a two-atom system of uncharged Be and Cr in free space (lowest state found, E(AB) − E(A) − E(B)) was studied in scalar-relativistic CCSD(T) (remark: not checked against measurements), where its potential energy of interaction with the atoms 0.7 Å apart equals 84.99 eV, its potential energy of interaction with the atoms 0.8 Å apart equals 50.10 eV, its potential energy of interaction with the atoms 0.9 Å apart equals 30.27 eV, its potential energy of interaction with the atoms 1 Å apart equals 19.26 eV, its potential energy of interaction with the atoms 1.1 Å apart equals 13.22 eV and its potential energy of interaction with the atoms 1.2 Å apart equals 9.449 eV.
a two-atom system of uncharged He and Pb in free space (lowest state found, E(AB) − E(A) − E(B)) was studied in scalar-relativistic r2SCAN (remark: not checked against measurements), where its potential energy of interaction with the atoms 0.1 Å apart equals 9942.2 eV, its potential energy of interaction with the atoms 0.125 Å apart equals 6764.0 eV, its potential energy of interaction with the atoms 0.15 Å apart equals 4807.1 eV, its potential energy of interaction with the atoms 0.2 Å apart equals 2677.4 eV, its potential energy of interaction with the atoms 0.25 Å apart equals 1660.1 eV and its potential energy of interaction with the atoms 0.3 Å apart equals 1104.7 eV.
Within scalar-relativistic PBE0, an isolated pair of neutral I and Tl atoms (lowest electronic state found, relative to the separate atoms) (remark: not checked against measurements; lacks spin-orbit coupling, which matters here) is found to have a potential energy of interaction with the atoms 1.2 Å apart of 154.1 eV, a potential energy of interaction with the atoms 1.3 Å apart of 101.1 eV, a potential energy of interaction with the atoms 1.4 Å apart of 66.87 eV, a potential energy of interaction with the atoms 1.5 Å apart of 44.39 eV, a potential energy of interaction with the atoms 1.6 Å apart of 29.30 eV and a potential energy of interaction with the atoms 1.8 Å apart of 11.91 eV.
Within scalar-relativistic Hartree-Fock, a two-atom system of uncharged C and Te in free space (lowest state found, E(AB) − E(A) − E(B)) (remark: not checked against measurements) is found to have a potential energy of interaction with the atoms 0.15 Å apart of 10241.7 eV, a potential energy of interaction with the atoms 0.2 Å apart of 5975.9 eV, a potential energy of interaction with the atoms 0.25 Å apart of 3721.0 eV, a potential energy of interaction with the atoms 0.3 Å apart of 2448.8 eV, a potential energy of interaction with the atoms 0.35 Å apart of 1700.7 eV and a potential energy of interaction with the atoms 0.4 Å apart of 1232.5 eV.
Within scalar-relativistic ωB97M-V, an isolated pair of neutral O and Mo atoms (lowest electronic state found, relative to the separate atoms) (remark: not checked against measurements) is found to have a potential energy of interaction with the atoms 0.15 Å apart of 11009.6 eV, a potential energy of interaction with the atoms 0.2 Å apart of 6470.7 eV, a potential energy of interaction with the atoms 0.25 Å apart of 4068.7 eV, a potential energy of interaction with the atoms 0.3 Å apart of 2658.8 eV, a potential energy of interaction with the atoms 0.35 Å apart of 1804.3 eV and a potential energy of interaction with the atoms 0.4 Å apart of 1270.0 eV.
a two-atom system of uncharged Se and Sn in free space (lowest state found, E(AB) − E(A) − E(B)) was studied in scalar-relativistic Hartree-Fock (remark: not checked against measurements), where its potential energy of interaction with the atoms 2.2 Å apart equals -2.131 eV.
Within scalar-relativistic MP2, a two-atom system of uncharged Be and Ag in free space (lowest state found, E(AB) − E(A) − E(B)) (remark: not checked against measurements) is found to have a potential energy of interaction with the atoms 0.4 Å apart of 757.0 eV, a potential energy of interaction with the atoms 0.45 Å apart of 548.6 eV, a potential energy of interaction with the atoms 0.5 Å apart of 408.8 eV, a potential energy of interaction with the atoms 0.6 Å apart of 241.3 eV, a potential energy of interaction with the atoms 0.7 Å apart of 147.3 eV and a potential energy of interaction with the atoms 0.8 Å apart of 89.03 eV.
Within scalar-relativistic CCSD(T), a two-atom system of uncharged V and Cr in free space (lowest state found, E(AB) − E(A) − E(B)) (remark: not checked against measurements) is found to have a potential energy of interaction with the atoms 0.6 Å apart of 527.4 eV, a potential energy of interaction with the atoms 0.7 Å apart of 277.9 eV, a potential energy of interaction with the atoms 0.8 Å apart of 151.9 eV, a potential energy of interaction with the atoms 0.9 Å apart of 85.58 eV, a potential energy of interaction with the atoms 1 Å apart of 48.19 eV and a potential energy of interaction with the atoms 1.1 Å apart of 25.84 eV.
a two-atom system of uncharged In and Sb in free space (lowest state found, E(AB) − E(A) − E(B)) was studied in scalar-relativistic Hartree-Fock (remark: not checked against measurements), where its potential energy of interaction with the atoms 0.35 Å apart equals 9293.6 eV, its potential energy of interaction with the atoms 0.4 Å apart equals 6471.3 eV, its potential energy of interaction with the atoms 0.45 Å apart equals 4710.7 eV, its potential energy of interaction with the atoms 0.5 Å apart equals 3512.5 eV, its potential energy of interaction with the atoms 0.6 Å apart equals 2003.7 eV and its potential energy of interaction with the atoms 0.7 Å apart equals 1167.1 eV.
Within scalar-relativistic CCSD(T), a two-atom system of uncharged C and Tc in free space (lowest state found, E(AB) − E(A) − E(B)) (remark: not checked against measurements) is found to have a potential energy of interaction with the atoms 1 Å apart of 28.95 eV, a potential energy of interaction with the atoms 1.1 Å apart of 13.62 eV, a potential energy of interaction with the atoms 1.2 Å apart of 4.758 eV, a potential energy of interaction with the atoms 1.3 Å apart of -0.445 eV and a potential energy of interaction with the atoms 1.4 Å apart of -3.436 eV.
an isolated pair of neutral Cd and Lu atoms (lowest electronic state found, relative to the separate atoms) was studied in scalar-relativistic LDA (remark: not checked against measurements), where its potential energy of interaction with the atoms 2.6 Å apart equals -0.356 eV and its potential energy of interaction with the atoms 2.8 Å apart equals -0.613 eV.
a two-atom system of uncharged V and Mn in free space (lowest state found, E(AB) − E(A) − E(B)) was studied in scalar-relativistic r2SCAN (remark: not checked against measurements), where its potential energy of interaction with the atoms 0.5 Å apart equals 1047.6 eV, its potential energy of interaction with the atoms 0.6 Å apart equals 527.0 eV and its potential energy of interaction with the atoms 0.7 Å apart equals 274.9 eV.